Computed values

compound, space group, theory, result
Sr5Ag5Zn2, C2/m, r2SCAN, electron occupation of the 4d subshell per silver atom 9.9; Ag 4d-band center vs. E_F (occupied states) -5.02 eV; electron occupation of the 3d subshell per zinc atom 10; Zn 3d-band center vs. E_F (occupied states) -7.63 eV
UNiB4, I4/mmm, r2SCAN, electron occupation of the 2p subshell per boron atom 2.4; B 2p-band center vs. E_F (occupied states) -4.86 eV
NaCHN4·H2O, Pmma, r2SCAN+rVV10, electron occupation of the 2p subshell per carbon atom 2.6; band center ε_2p − E_VBM of occupied C states -4.79 eV; electron occupation of the 2p subshell per oxygen atom 5.1; band center ε_2p − E_VBM of occupied O states -3.05 eV; electron occupation of the 2p subshell per nitrogen atom 3.4; band center ε_2p − E_VBM of occupied N states -3.18 eV
CaLaAg4Si4, P4/mmm, r2SCAN, electron occupation of the 5d subshell per lanthanum atom 2.3; La 5d-band center vs. E_F (occupied states) -2.60 eV; electron occupation of the 4f subshell per lanthanum atom 0.2; La 4f-band center vs. E_F (occupied states) -1.90 eV; electron occupation of the 4d subshell per silver atom 9.7; Ag 4d-band center vs. E_F (occupied states) -5.43 eV
LaRh3B, Pm-3m, r2SCAN, electron occupation of the 2p subshell per boron atom 2.4; B 2p-band center vs. E_F (occupied states) -4.11 eV
CaAg2ZnGa, Imm2, r2SCAN, electron occupation of the 4d subshell per silver atom 9.8; Ag 4d-band center vs. E_F (occupied states) -5.15 eV; electron occupation of the 3d subshell per zinc atom 10; Zn 3d-band center vs. E_F (occupied states) -7.54 eV; electron occupation of the 4s subshell per gallium atom 1.6; Ga 4s-band center vs. E_F (occupied states) -6.03 eV
La2TaIr3Si4, P-4m2, r2SCAN, electron occupation of the 5d subshell per lanthanum atom 2.2; La 5d-band center vs. E_F (occupied states) -2.94 eV; electron occupation of the 4f subshell per lanthanum atom 0.2; La 4f-band center vs. E_F (occupied states) -1.90 eV; electron occupation of the 5d subshell per tantalum atom 4.0; Ta 5d-band center vs. E_F (occupied states) -2.45 eV
La3Pd2Sn4, C2/m, r2SCAN, electron occupation of the 5d subshell per lanthanum atom 2.1; La 5d-band center vs. E_F (occupied states) -2.05 eV; electron occupation of the 4f subshell per lanthanum atom 0.1; La 4f-band center vs. E_F (occupied states) -1.56 eV; electron occupation of the 4d subshell per palladium atom 9.3; Pd 4d-band center vs. E_F (occupied states) -3.06 eV
MnSO4, F-43m, r2SCAN+U, electron occupation of the 3d subshell per manganese atom 5.2; band center ε_3d − E_VBM of occupied Mn states -1.47 eV; electron occupation of the 3p subshell per sulfur atom 1.2; band center ε_3p − E_VBM of occupied S states -6.59 eV; electron occupation of the 2p subshell per oxygen atom 5.0; band center ε_2p − E_VBM of occupied O states -3.30 eV
AuH3SBr3, Pc, r2SCAN+rVV10, electron occupation of the 5d subshell per gold atom 9.4; Au 5d-band center vs. E_F (occupied states) -3.88 eV; electron occupation of the 1s subshell per hydrogen atom 0.6; H 1s-band center vs. E_F (occupied states) -7.58 eV; electron occupation of the 3p subshell per sulfur atom 4.0; S 3p-band center vs. E_F (occupied states) -6.60 eV
MgPt5Ag2, I4/mmm, r2SCAN, electron occupation of the 5d subshell per platinum atom 9.1; Pt 5d-band center vs. E_F (occupied states) -3.08 eV; electron occupation of the 4d subshell per silver atom 9.8; Ag 4d-band center vs. E_F (occupied states) -4.50 eV
RhIr2InB, P4/mmm, r2SCAN, electron occupation of the 5p subshell per indium atom 2.0; In 5p-band center vs. E_F (occupied states) -4.20 eV; electron occupation of the 2p subshell per boron atom 2.5; B 2p-band center vs. E_F (occupied states) -5.60 eV
HfWO4, Cmmm, r2SCAN+U, electron occupation of the 5d subshell per hafnium atom 1.6; band center ε_5d − E_VBM of occupied Hf states -5.59 eV; electron occupation of the 5d subshell per tungsten atom 3.5; band center ε_5d − E_VBM of occupied W states -4.09 eV; electron occupation of the 2p subshell per oxygen atom 5.0; band center ε_2p − E_VBM of occupied O states -4.68 eV
Hf2Zn3Al, P6_3/mmc, r2SCAN, electron occupation of the 5d subshell per hafnium atom 3.5; Hf 5d-band center vs. E_F (occupied states) -1.83 eV; electron occupation of the 3d subshell per zinc atom 9.9; Zn 3d-band center vs. E_F (occupied states) -7.55 eV; electron occupation of the 3p subshell per aluminum atom 3.1; Al 3p-band center vs. E_F (occupied states) -3.40 eV
HgZn2Se3, Cc, r2SCAN+rVV10, electron occupation of the 5d subshell per mercury atom 10; band center ε_5d − E_VBM of occupied Hg states -6.50 eV; electron occupation of the 3d subshell per zinc atom 10; band center ε_3d − E_VBM of occupied Zn states -6.55 eV; electron occupation of the 4p subshell per selenium atom 5.1; band center ε_4p − E_VBM of occupied Se states -2.57 eV
Cs2TlF6, Fm-3m, r2SCAN, electron occupation of the 2p subshell per fluorine atom 5.6; F 2p-band center vs. E_F (occupied states) -1.49 eV
TlNi2S2, I4/mmm, r2SCAN, electron occupation of the 6s subshell per thallium atom 1.8; Tl 6s-band center vs. E_F (occupied states) -5.43 eV; electron occupation of the 6p subshell per thallium atom 1.0; electron occupation of the 3d subshell per nickel atom 8.7; Ni 3d-band center vs. E_F (occupied states) -2.45 eV; electron occupation of the 3p subshell per sulfur atom 4.7
FeRh4CuIn2, P4/mmm, r2SCAN, electron occupation of the 5s subshell per indium atom 1.1; In 5s-band center vs. E_F (occupied states) -6.44 eV; electron occupation of the 5p subshell per indium atom 2.2; In 5p-band center vs. E_F (occupied states) -3.59 eV
RbGdMo2O8, P-3m1, r2SCAN, electron occupation of the 4d subshell per molybdenum atom 3.4; band center ε_4d − E_VBM of occupied Mo states -3.18 eV; electron occupation of the 2p subshell per oxygen atom 4.8; band center ε_2p − E_VBM of occupied O states -1.48 eV
Sr2AlSbO6, Fm-3m, r2SCAN, electron occupation of the 3p subshell per aluminum atom 0.7; band center ε_3p − E_VBM of occupied Al states -4.35 eV; electron occupation of the 5s subshell per antimony atom 0.6; band center ε_5s − E_VBM of occupied Sb states -8.47 eV; electron occupation of the 5p subshell per antimony atom 1.1; band center ε_5p − E_VBM of occupied Sb states -5.10 eV
C20H14CuN10O14S4, P-1, r2SCAN+rVV10, electron occupation of the 2p subshell per nitrogen atom 2.4; band center ε_2p − E_VBM of occupied N states -6.36 eV; electron occupation of the 1s subshell per hydrogen atom 0.6; band center ε_1s − E_VBM of occupied H states -5.42 eV; electron occupation of the 3p subshell per sulfur atom 3.8; band center ε_3p − E_VBM of occupied S states -3.35 eV
Sr3Ag2Al7, R-3m, r2SCAN, electron occupation of the 4d subshell per silver atom 9.8; Ag 4d-band center vs. E_F (occupied states) -5.56 eV; electron occupation of the 3p subshell per aluminum atom 2.5; Al 3p-band center vs. E_F (occupied states) -2.66 eV
SrCuMnTe3, P2_1/m, r2SCAN+rVV10, electron occupation of the 5p subshell per tellurium atom 4.9; Te 5p-band center vs. E_F (occupied states) -2.64 eV
Np(BH4)3, Fm-3c, r2SCAN, electron occupation of the 1s subshell per hydrogen atom 0.9; band center ε_1s − E_VBM of occupied H states -5.13 eV